First-principles data

BaHg in Pm-3m by GGA-PBE → net magnetic moment μ 0.00 Bohr magnetons per atom
Bi2Se3 in Fddd by r2SCAN+rVV10 → net magnetic moment μ 0.00 Bohr magnetons per atom
antifluorite Na2S in Fm-3m by r2SCAN+rVV10 → net magnetic moment μ 0.00 Bohr magnetons per atom
Pt2CuAg in R-3m by GGA-PBEsol → net magnetic moment μ 0.00 Bohr magnetons per atom
LiCdAl3As4 in P6_3mc by HSE06+D3 → net magnetic moment μ 0.00 Bohr magnetons per atom
SiHI in P2_1/m by r2SCAN+D4 → net magnetic moment μ 0.00 Bohr magnetons per atom
K2Pd2In in P21/m by r²SCAN → net magnetic moment μ 0.00 Bohr magnetons per atom
Pb7O4(BO3)Br3 in C2/c by r²SCAN → net magnetic moment μ 0.00 Bohr magnetons per atom
HfNi4Sn in F-43m by r²SCAN (remark: the magnetic order is undecided) → net magnetic moment μ 0.07 Bohr magnetons per atom
spinel Y2CdSe4 in Fd-3m by r2SCAN+rVV10 → net magnetic moment μ 0.00 Bohr magnetons per atom
LiRh6BP3 in P-6m2 by GGA-PBE → net magnetic moment μ 0.00 Bohr magnetons per atom
MgHg5Zn2 in Amm2 by r²SCAN → net magnetic moment μ 0.00 Bohr magnetons per atom
ScRh3B2 in P-62m by GGA-PBEsol → net magnetic moment μ 0.00 Bohr magnetons per atom
Rb3Na5Ti4O12 in Cm by r2SCAN+rVV10 → net magnetic moment μ 0.00 Bohr magnetons per atom
CsNbN2 in I-42d by r2SCAN+rVV10 → net magnetic moment μ 0.00 Bohr magnetons per atom
Cu2HgSiTe4 in Pmm2 by r2SCAN+rVV10 → net magnetic moment μ 0.00 Bohr magnetons per atom